Simulation summary

TiNb14Al [P4/mmm] by DFT-r2SCAN -> a 6.601 Å, cell parameter along the c axis 6.552 Å
SnCu8 [I4/mmm, tetragonal], (001) facet, film thickness 5.6 Å by WC (remark: doubtful: it includes the strain energy of another functional's geometry) -> surface energy σ 1.8 J/m2
VMo6 [R-3m], (0001) surface, 6.3 Å film by DFT-HSE06 (remark: doubtful: it includes the strain energy of another functional's geometry) -> surface energy σ 3.5 J/m2
In3FeSc3Ge2 [P-62m, hexagonal], (10-10) facet, film thickness 18.3 Å by DFT-HSE06 (remark: doubtful: it includes the strain energy of another functional's geometry) -> surface energy σ 1.2 J/m2
GaNiYb [Pnma, orthorhombic], (001) facet, film thickness 14.7 Å by DFT-HSE06 (remark: doubtful: it includes the strain energy of another functional's geometry) -> surface energy σ 1.1 J/m2
VCs2F2Br4 [I4/mmm, tetragonal] by DFT-HSE06 -> maximum local spin moment 1.004 μ_B
Ta4HfSb4 [I4/m, tetragonal] by DFT-r2SCAN -> volume per atom 22 A^3/atom
MoNbS2Se2 [C2/m, monoclinic], 2D slab, 2L by HSE06+D3(BJ) -> DOS near EF (about ±0.2 eV) 0.319 states/eV per atom